First-principles data

Calculations on LaPd₃(111) deposited on B(10-11) with r2SCAN+rVV10 yield a minimum distance across the interface d_min of 2.13 angstrom.
With r2SCAN+rVV10, we obtain for P63/mcm Y5Si3(0001) on R-3m KNdS2(0001) a minimum distance across the interface d_min of 2.74 angstrom and a dipole-induced potential shift at the interface of 2.64 eV.
With r2SCAN+rVV10, we obtain for Pm-3n Nb3Ge(111) on R3m InSe(0001) a minimum distance across the interface d_min of 2.60 angstrom and a dipole-induced potential shift at the interface of -1.68 eV.
With r2SCAN+rVV10, we obtain for TaAs(101) deposited on InAs(110) a minimum distance across the interface d_min of 2.61 angstrom and a dipole-induced potential shift at the interface of 0.24 eV.
With r2SCAN+rVV10, we obtain for 1T'-MoTe₂(001) deposited on Se(10-10) a minimum distance across the interface d_min of 3.49 angstrom and a dipole-induced potential shift at the interface of -0.07 eV.
Calculations on MnIr(112) deposited on BAs(110) with r2SCAN+rVV10 yield a minimum distance across the interface d_min of 2.03 angstrom and a dipole-induced potential shift at the interface of -0.95 eV.
Calculations on PdSb₂(100) deposited on GaAs(100) with r2SCAN+rVV10 yield a minimum distance across the interface d_min of 2.46 angstrom and a dipole-induced potential shift at the interface of -0.68 eV.
Calculations on rhombohedral LaAlO₃(01-12) deposited on MnS(100) with r2SCAN+rVV10 yield a minimum distance across the interface d_min of 2.01 angstrom.
Calculations on YPt₃(111) deposited on rhombohedral Ga₂O₃(0001) with r2SCAN+rVV10 yield a minimum distance across the interface d_min of 2.36 angstrom and a dipole-induced potential shift at the interface of 0.19 eV.
With r2SCAN+rVV10, we obtain for Cmcm TlI(111) on P41212 SiO2(100) a minimum distance across the interface d_min of 2.28 angstrom.
Calculations on δ-NbN(100) deposited on AlAs(110) with r2SCAN+rVV10 yield a minimum distance across the interface d_min of 1.89 angstrom and a dipole-induced potential shift at the interface of -1.54 eV.
With r2SCAN+rVV10, we obtain for Fd-3m HfW2(110) on Ia-3 Dy2O3(110) a minimum distance across the interface d_min of 1.94 angstrom and a dipole-induced potential shift at the interface of 1.82 eV.
Calculations on GdSb(100) deposited on AlSb(100) with r2SCAN+rVV10 yield a minimum distance across the interface d_min of 2.92 angstrom and a dipole-induced potential shift at the interface of -1.02 eV.
With r2SCAN+rVV10, we obtain for cubic TaN(100) deposited on HfPdSn(100) a minimum distance across the interface d_min of 2.06 angstrom and a dipole-induced potential shift at the interface of -1.02 eV.
Calculations on NbB₂(10-11) deposited on hexagonal CdSe(0001)A with r2SCAN+rVV10 yield a minimum distance across the interface d_min of 2.06 angstrom and a dipole-induced potential shift at the interface of 0.26 eV.
With r2SCAN+rVV10, we obtain for ScAl₃(111) deposited on Li₂O(111) a minimum distance across the interface d_min of 2.04 angstrom and a dipole-induced potential shift at the interface of 3.29 eV.